DFT results

According to r2SCAN+rVV10, 4H-SiC(000$\bar{1}$):H (one H per top C atom) following adsorption of 4.1 HCl per square nanometre (0.98 nm^2 surface supercell) (remark: a rebuilt layer, which a real surface needn't reach; from a provisional projection; on the hexagonally stacked one of this polytype's two terraces) has a mean Cl-Si ICOHP (added Cl bonded to 1 Si) of -7.25 eV and a mean Cl-Si bond order ICOBI (added Cl bonded to 1 Si) of 0.86.